a mean-field microkinetic model on RPBE//rev-vdW-DF2 (worse than guessing on published processes) run on thermal ALD of Mo on Mo(110) from MoCl4, then (CH3)2NNH2, doses: 10 Pa for 2 s then 100 Pa for 10 s, with 5 s purges (remark: this model missed its lab check; etching, with solid C favoured; that may be false, as this functional puts deposition too far uphill; etching may be this functional's error) finished: net GPC (Mo, 400 °C) = -1.6 atoms/nm²